| Formula | Functional | Remark | Hopping diffusion barrier in the easiest direction [eV] | Barrier for exchange with a surface atom [eV] |
|---|---|---|---|---|
| a single W adatom on Au(111) under 3% of biaxial tension | PBEsol | not checked against measurements; the adatom is metastable, as it's lower once it enters or rearranges the surface | 0.310 | 0.034 |